First-principles data

With DFT-r2SCAN, we obtain for NbSi4C5 in Imm2 a density of 3.988 g/cm³, a mean distance to the nearest neighbour of 1.899 Å, a lattice constant a of 3.109 Å, a lattice constant b of 16.01 Å, a lattice constant c of 4.439 Å and a mean distance from the Nb site to its 4 nearest neighbours of 2.111 Å.
Calculations on ScNbO4 in I41/a with DFT-r2SCAN yield a volume of 11.0 Å³/atom.
With MACE-MPA-0 (machine-learned potential), we obtain for Cd2Zn5Te7 in R3m a volume of 31.8 Å³/atom.
Calculations on NaCaP in F-43m with DFT-PBEsol yield a formation energy of -0.81 eV/atom.